Simulation summary

HfCuIn [P63mc] was studied in r2SCAN, where its states at the Fermi level per eV per atom of its element (Hf 5d) equals 0.42, its states at the Fermi level per eV per atom of its element (Cu 3d) equals 0.065, its states at the Fermi level per eV per atom of its element (In 5s) equals 0.003 and its states at the Fermi level per eV per atom of its element (In 5p) equals 0.12.